Q: What does DFT-r2SCAN give for Ta2W2Mo (C2/m, No. 12) (remark: without LO-TO splitting)?
A: The highest zone-center phonon frequency is 229 cm-1.

Q: What does DFT-PBEsol give for HgMn3STe3 (C2, No. 5)?
A: The elastic Debye temperature is 153.2 K.

Task: estimate the DFT-HSE06 result for ordered PbS0.25Se0.5Te0.25 (R3m, No. 160) (under 2 GPa).
Answer: theoretical smallest direct gap 0.779 eV

Task: estimate the DFT-PBEsol result for Fe2InPb (Imm2, No. 44).
Answer: net magnetic moment 0.94 μB/atom

Task: estimate the HSE06+BSE result for HgGeF6 (R-3, No. 148).
Answer: binding energy of the lowest direct exciton 1.751 eV and refractive index at 589 nm with excitons 1.619

Q: What does N12 give for Mg4PdAg (P4/mmm) (remark: without LO-TO splitting)?
A: The highest zone-center phonon frequency is 285 cm-1.

Task: estimate the DFT-PBEsol result for TaGeAs (I4mm, No. 107).
Answer: elastic constant C13 78.44 GPa, elastic constant C33 312.6 GPa, elastic constant C44 110.5 GPa, Poisson's ratio (Hill average) 0.216, longitudinal speed of sound in a polycrystal 5.183 km/s and transverse speed of sound in a polycrystal 3.120 km/s

Task: estimate the PET-MAD-S 1.6 (machine-learned potential) result for Al4P3N (R3m, No. 160).
Answer: formation energy -0.70 eV/atom

Task: estimate the DFT-PBEsol result for WTi3Si3Ge (Pm, No. 6).
Answer: density of states within about 0.2 eV of the Fermi level 0.517 states/eV per atom, shear modulus (Hill average) 65.68 GPa, Young's modulus (Hill average) 173.4 GPa, Poisson's ratio (Hill average) 0.320, longitudinal speed of sound in a polycrystal 6.039 km/s and transverse speed of sound in a polycrystal 3.107 km/s

Task: estimate the PET-OMat-S+D3(BJ) (machine-learned potential) result for ordered Na0.5Li0.5CuS (Imm2, No. 44).
Answer: volume 15.2 Å³/atom

Q: What does DFT-r2SCAN give for SrMnSn (P4/nmm, No. 129)?
A: The largest spin moment on one atom is 4.321 μB.

Q: What does AM05 give for LiZnAsO4 (I-4, No. 82)?
A: The volume is 13.2 Å³/atom.

Q: What does DFT-r2SCAN give for Cu2ZnGeTeSe3 (P1, No. 1)?
A: The formation energy is -0.37 eV/atom.

Q: What does DFT (LDA) give for HfGeO4 (I41/a) (-1.2% uniaxial strain along [100])?
A: The theoretical smallest direct gap is 4.291 eV.

Q: What does RPA@r2SCAN give for Li5PTe (P4/mmm)?
A: The formation energy is -0.89 eV/atom.

Q: What does DFT-r2SCAN give for La2SSeH2 (P-3m1, No. 164) (at the lattice parameters of Y2SSeH2)?
A: The static dielectric constant is 11.7.

Task: estimate the r2SCAN+SOC result for Sc3Cu4Si2 (P-62m) (on the lattice of Sc3Zn4Si2).
Answer: density of states within about 0.2 eV of the Fermi level 0.557 states/eV per atom

Task: estimate the DFT (LDA) result for monoclinic Ba2BiSbO6.
Answer: formation energy -2.46 eV/atom

Q: What does MACE-MPA-0 (machine-learned potential) give for WCo (Pmma)?
A: The volume is 12.9 Å³/atom.

Task: estimate the DFT-PBEsol result for SnGeSi4 (Cm, No. 8) (remark: without LO-TO splitting).
Answer: highest zone-center phonon frequency 495 cm-1

Q: What does PET-OMAD-S (machine-learned potential) give for tellurium (P3_121, No. 152)?
A: The shear modulus (Hill average) is 26.37 GPa, the Young's modulus (Hill average) is 62.59 GPa, the elastic constant C11 is 50.36 GPa, the elastic constant C12 is 11.01 GPa, the elastic constant C13 is 28.44 GPa and the elastic constant C33 is 87.63 GPa.
Experiment gives it a shear modulus of 16.7 GPa (A8), a Young's modulus of 41 GPa, a C11 of 34.4 GPa (trigonal, single crystal, 298 K), a C12 of 8.6 GPa (trigonal, single crystal), a C13 of 24.9 GPa (single crystal) and a C33 of 72.2 GPa (single crystal, 295 K, sound velocity).

Task: estimate the DFT-PBEsol result for CaRuCuSi2 (I-4m2, No. 119).
Answer: bulk modulus 119 GPa

Q: What does PET-OMAD-S (machine-learned potential) give for GaB3N4 (P-43m, No. 215)?
A: The longitudinal speed of sound in a polycrystal is 11.52 km/s, the transverse speed of sound in a polycrystal is 7.031 km/s and the elastic Debye temperature is 1201 K.

Task: estimate the r2SCAN+D4 result for ordered BiSeI0.5Br0.5 (Pm, No. 6) (ε = +2.4% along [001], all other strain components zero).
Answer: energy relative to the unstrained cell 2.320 meV/atom and uniaxial stress, positive in tension 0.950 GPa